{"formula": "Pd3S(100) surface", "sg": "Cmcm", "case": "slab thickness = 14.6 Å", "xc": "v2-sregTM", "D(E) averaged from about 0.2 eV below to about 0.2 eV above EF [states/eV per atom]": 0.472}
{"formula": "PtAu3", "sg": "P4/mmm", "xc": "PBEsol", "D(E) averaged from about 0.2 eV below to about 0.2 eV above EF [states/eV per atom]": 0.407, "mean Fermi velocity ⟨vF⟩ [10⁵ m/s]": 8.068}
{"formula": "IrRh2Co4", "sg": "C2/m", "case": "(100) surface, 4.2 Å film", "xc": "HSE12s", "D(E) averaged from about 0.2 eV below to about 0.2 eV above EF [states/eV per atom]": 0.382, "near-EF spin polarization [%]": -14.29, "largest local spin magnetic moment μ_spin [Bohr magnetons]": 2.513}
{"formula": "Fe2Zr3Si4(010) surface", "sg": "C2/m", "case": "slab thickness = 5.8 Å", "xc": "HISS", "D(E) averaged from about 0.2 eV below to about 0.2 eV above EF [states/eV per atom]": 0.301, "near-EF spin polarization [%]": -8.23, "largest local spin magnetic moment μ_spin [Bohr magnetons]": 2.949}
{"formula": "BaPd2Sn2(100) surface", "sg": "P4/nmm", "case": "slab thickness = 9.5 Å", "xc": "PBEsol", "D(E) averaged from about 0.2 eV below to about 0.2 eV above EF [states/eV per atom]": 0.608}
{"formula": "Ta2Nb2CN", "sg": "P3m1", "xc": "PBEsol", "D(E) averaged from about 0.2 eV below to about 0.2 eV above EF [states/eV per atom]": 0.379, "Voigt–Reuss–Hill shear modulus [GPa]": 126.8, "Young's modulus E in the Hill approximation [GPa]": 327.3, "single-crystal elastic constant C11 [GPa]": 458.4, "single-crystal elastic constant C12 [GPa]": 152.6, "single-crystal elastic constant C13 [GPa]": 166.8}
{"formula": "Cr2AlC", "sg": "R3m", "xc": "HSE06", "D(E) averaged from about 0.2 eV below to about 0.2 eV above EF [states/eV per atom]": 0.335, "mean Fermi velocity ⟨vF⟩ [10⁵ m/s]": 4.033}
{"formula": "Sc4AgZn5(110) surface", "sg": "P4/mmm", "case": "slab thickness = 9.3 Å", "xc": "HSE06", "D(E) averaged from about 0.2 eV below to about 0.2 eV above EF [states/eV per atom]": 0.609}
{"formula": "Sc2WBiO8(010) surface", "sg": "Cmmm", "case": "slab thickness = 10.3 Å", "xc": "PBEsol", "D(E) averaged from about 0.2 eV below to about 0.2 eV above EF [states/eV per atom]": 0.115}
{"formula": "Ta3IrRh2(101) surface", "sg": "P4/mmm", "case": "slab thickness = 11.0 Å", "xc": "HSE06", "D(E) averaged from about 0.2 eV below to about 0.2 eV above EF [states/eV per atom]": 0.511}
{"formula": "Sc4RhInGa2", "sg": "R-3m", "case": "(10-10) surface, 4.1 Å film", "xc": "HSE06", "D(E) averaged from about 0.2 eV below to about 0.2 eV above EF [states/eV per atom]": 0.705}
{"formula": "Ti2Co3Si(10-10) surface", "sg": "P63/mmc", "case": "slab thickness = 8.3 Å", "xc": "r²SCAN+rVV10", "D(E) averaged from about 0.2 eV below to about 0.2 eV above EF [states/eV per atom]": 1.057}